Computed values

* wurtzite AlN, (Zr_Al–V_Al) defect complex, charge +1, spin 3/2, about Cs symmetry, nucleus: Al with 4 N at 1.87 to 1.88 Å, 1.87 Å from the atom with the most spin, mean of 2 alike: PBEsol on HSE06 geometries (remark: the ground state is unsure; the isotropic part lacks core polarization) isotropic ²⁷Al HFCC -8.25 MHz, axial part b of the aluminum-27 hyperfine interaction (A∥ = A_iso + 2b) 0.36 MHz
* α-Al₂O₃, Ir_Al, charge -3, spin 1/2, about C1 symmetry, nucleus: Al with 6 O at 1.84 to 1.97 Å, 4.44 Å from the atom with the most spin: PBEsol on HSE06 geometries (remark: this charge is never the stable one; the isotropic part lacks core polarization) isotropic ²⁷Al HFCC 29.3 MHz, axial part b of the aluminum-27 hyperfine interaction (A∥ = A_iso + 2b) 1.59 MHz